First-principles data

Compound  System  Functional  Remark  Result
an isolated pair of neutral Li and Ge atoms  lowest electronic state found, classical scattering by the repulsive part of the potential, by centre-of-mass energy  scalar-relativistic MP2  not checked against measurements  transport cross section at 100 eV 1.67 Å²; transport cross section at 300 eV 0.852 Å²; transport cross section at 1000 eV 0.335 Å²; transport cross section at 3000 eV 0.127 Å²
Sb–I pair (neutral atoms, isolated)  lowest state found, classical two-body scattering using the repulsive portion of V(R), COM collision energy  scalar-relativistic r²SCAN  not checked against measurements  transport cross section at 100 eV 5.99 Å²; transport cross section at 300 eV 3.79 Å²; transport cross section at 1000 eV 2.14 Å²; transport cross section at 3000 eV 1.14 Å²
an isolated pair of neutral S and Hg atoms  lowest electronic state found, classical scattering by the repulsive part of the potential, by centre-of-mass energy  scalar-relativistic MP2  not checked against measurements  transport cross section at 100 eV 4.19 Å²; transport cross section at 300 eV 2.64 Å²
an isolated pair of neutral B and P atoms  lowest electronic state found, classical scattering by the repulsive part of the potential, by centre-of-mass energy  scalar-relativistic MP2  not checked against measurements; less sure, as one determinant describes the pair poorly  transport cross section at 3000 eV 0.122 Å²
an isolated pair of neutral Ar and Kr atoms  lowest electronic state found, classical scattering by the repulsive part of the potential, by centre-of-mass energy  scalar-relativistic CCSD(T)  the same calculation in r2SCAN missed its lab check on noble gases' repulsion below 80 eV  transport cross section at 100 eV 4.46 Å²; transport cross section at 300 eV 2.50 Å²; transport cross section at 1000 eV 1.18 Å²
Cl–Sn pair (neutral atoms, isolated)  lowest state found, classical two-body scattering using the repulsive portion of V(R), COM collision energy  scalar-relativistic MP2  not checked against measurements  transport cross section at 100 eV 4.33 Å²; transport cross section at 300 eV 2.57 Å²
Si–Ar pair (neutral atoms, isolated)  lowest state found, classical two-body scattering using the repulsive portion of V(R), COM collision energy  scalar-relativistic ωB97M-V  not checked against measurements  transport cross section at 100 eV 3.36 Å²; transport cross section at 300 eV 1.77 Å²; transport cross section at 1000 eV 0.766 Å²; transport cross section at 3000 eV 0.323 Å²
Si–Ir pair (neutral atoms, isolated)  lowest state found, classical two-body scattering using the repulsive portion of V(R), COM collision energy  scalar-relativistic CCSD(T)  not checked against measurements  transport cross section at 100 eV 3.88 Å²; transport cross section at 300 eV 2.46 Å²; transport cross section at 1000 eV 1.29 Å²
Sb–Tl pair (neutral atoms, isolated)  lowest state found, classical two-body scattering using the repulsive portion of V(R), COM collision energy  scalar-relativistic r²SCAN  not checked against measurements  transport cross section at 100 eV 5.87 Å²; transport cross section at 300 eV 3.92 Å²; transport cross section at 1000 eV 2.29 Å²; transport cross section at 3000 eV 1.28 Å²
Na–As pair (neutral atoms, isolated)  lowest state found, classical two-body scattering using the repulsive portion of V(R), COM collision energy  scalar-relativistic MP2  not checked against measurements  transport cross section at 100 eV 2.91 Å²; transport cross section at 300 eV 1.72 Å²; transport cross section at 1000 eV 0.838 Å²; transport cross section at 3000 eV 0.381 Å²
As–Lu pair (neutral atoms, isolated)  lowest state found, classical two-body scattering using the repulsive portion of V(R), COM collision energy  scalar-relativistic r²SCAN  not checked against measurements  transport cross section at 100 eV 4.63 Å²; transport cross section at 300 eV 2.96 Å²; transport cross section at 1000 eV 1.67 Å²; transport cross section at 3000 eV 0.936 Å²
Co–Hf pair (neutral atoms, isolated)  lowest state found, classical two-body scattering using the repulsive portion of V(R), COM collision energy  scalar-relativistic MP2  not checked against measurements; less sure, as one determinant describes the pair poorly; far from CCSD(T), as second order isn't enough  transport cross section at 100 eV 3.77 Å²; transport cross section at 300 eV 2.55 Å²
Cd–Cs pair (neutral atoms, isolated)  lowest state found, classical two-body scattering using the repulsive portion of V(R), COM collision energy  scalar-relativistic MP2  not checked against measurements  transport cross section at 100 eV 5.73 Å²; transport cross section at 300 eV 3.67 Å²; transport cross section at 1000 eV 2.10 Å²; transport cross section at 3000 eV 1.12 Å²
Ne–Lu pair (neutral atoms, isolated)  lowest state found, classical two-body scattering using the repulsive portion of V(R), COM collision energy  scalar-relativistic Hartree-Fock  not checked against measurements  transport cross section at 100 eV 3.30 Å²; transport cross section at 300 eV 1.92 Å²; transport cross section at 1000 eV 1.01 Å²; transport cross section at 3000 eV 0.500 Å²
N–Br pair (neutral atoms, isolated)  lowest state found, classical two-body scattering using the repulsive portion of V(R), COM collision energy  scalar-relativistic MP2  not checked against measurements; less sure, as one determinant describes the pair poorly  transport cross section at 1000 eV 0.669 Å²; transport cross section at 3000 eV 0.292 Å²
C–Tc pair (neutral atoms, isolated)  lowest state found, classical two-body scattering using the repulsive portion of V(R), COM collision energy  scalar-relativistic MP2  not checked against measurements  transport cross section at 100 eV 2.35 Å²; transport cross section at 300 eV 1.44 Å²; transport cross section at 1000 eV 0.681 Å²; transport cross section at 3000 eV 0.300 Å²